Calculated properties

[HSE06] Ag2SrS2 (P-3m1): elastic constant C13 = 38.10 GPa, elastic constant C33 = 92.66 GPa, elastic constant C44 = 25.54 GPa, Poisson's ratio (Hill average) = 0.295, longitudinal speed of sound in a polycrystal = 4.149 km/s, transverse speed of sound in a polycrystal = 2.235 km/s
[PBEsol] Rh3TiSc2 (P4/mmm): bulk modulus = 162 GPa
[HSE06] Ti2Hf2O (P4/mmm), -1% uniaxial strain parallel to [110]: volume = 16 Å³/atom
[HSE06] Zn3BeSe2STe (Cm): computed band gap = 2.4 eV
[BEEF-vdW] Zn5SSe4 (I4/mmm): formation energy = -0.4 eV/atom
[r²SCAN] HfCoZn (Cmcm), +1.5% uniaxial strain along [100], other dimensions held: mean distance to the nearest neighbour = 2.568 Å, shortest distance from Zn to its first shell of neighbours = 2.514 Å, longest distance from Zn to its first shell of neighbours = 2.530 Å
[PBEsol] In6CdZn2Y3 (C2/m), +2% [010] uniaxial strain, lateral dimensions fixed: lowest optical phonon at the zone centre (negative if imaginary) = 43.30 cm⁻¹
[PBEsol] NaBaP (P-62m): bulk modulus = 36 GPa
[r²SCAN] Ca3SSe2 (P-3m1): electron effective mass = 0.41 m_e
[PBEsol] Mg4PdIn (I422) (remark: without LO-TO splitting): highest zone-center phonon = 266 cm-1
[HISS+SOC] AlZn2Cu4 (I4/mmm): density of states within about 0.2 eV of the Fermi level = 0.219 states/eV per atom
[r²SCAN] V2Ta4C3 (P3m1), constrained to the Ta4Nb2C3 lattice: resistivity from phonons at 300 K (in the basal plane) = 34.68 μΩ cm, resistivity from phonons at 300 K (along c) = 32.56 μΩ cm, electron-phonon coupling constant λ = 0.233, electrons' mean free path at 300 K = 9.521 nm
[HSE06] Pb2Y5O12 (C2/m): computed band gap = 0.0 eV
[SG4] Sn2Au4Mg2CaBa (C222): volume = 24 Å³/atom
[r²SCAN] CuNb2CS2 (P3m1), at 2.5 GPa: lattice constant a = 3.343 Å, lattice constant c = 8.971 Å, density = 6.226 g/cm³, mean distance to the nearest neighbour = 2.217 Å, shortest distance from C to its first shell of neighbours = 2.219 Å, longest distance from C to its first shell of neighbours = 2.239 Å
[r2SCAN+SOC] PbGaZn2Li (I-4m2): formation energy = 0.1 eV/atom